compound	symmetry	system	functional	result
BaIn₂	#74	spin-orbit: if heavy	isotropic Eliashberg theory in r²SCAN	isotropic Migdal–Eliashberg critical temperature 0.0 K
Y₂Mo₃Si₄	#14	-	r²SCAN, from the optical spectrum	plasma frequency ωp of the free electrons 1.60 eV
wurtzite ZnO	-	-	DFT (r2SCAN)	LTC in the direction of easiest heat flow at 300 K from the phonon Boltzmann equation at the r2SCAN level 53.28 W/m·K
MgAs2	I4122	-	perturbation theory (r²SCAN)	clamped-ion permittivity ε∞ used for AMSET transport calculations 9.3